Computed values

formula, space group, functional, average voltage vs. Li down to 0.05 V [V], specific capacity Q for Li at potentials ≥ 0.05 V [mAh/g], volumetric change when discharged against lithium to a 0.05 V cut-off [%]
cubic CoSc2S4, Fd-3m, r2SCAN, 0.84, 774, 68
trigonal LaCuS2, P3m1, r2SCAN, 1.10, 246, 26
trigonal CuScS2, P3m1, r2SCAN, 0.91, 621, 73
trigonal YCuS2, P3m1, r2SCAN, 0.78, 495, 66